Simulation summary

Compound, System, Functional, First reactant's reacting Hf–C bond length [angstrom], MBO of the reacting Hf–C bond in reactant 1, q_Hirshfeld(Hf) in the first reactant [e], "Bond distance d(Si–C) (reactant 2, reacting bond) [angstrom]", Mayer bond index for the Si-C bond that reacts in the second reactant, Hirshfeld partial charge on Si at the reaction site of the second reactant [e]
gas-phase reaction Hf(CH3O)(MeCp)2(CH3) + cyclo[CH2SiH2CH2SiH2] → Hf(CH2SiH2CH2SiH2(cyclo[CHCHCHCHC(CH3)]))(CH3O)(MeCp)(CH3), second reactant: a molecular model of a carbosilane ring of two Si; surface modeled: a low-k organosilicate, ωB97X-D3(BJ), 2.50, 1.63, 0.56, 1.89, 1.03, 0.34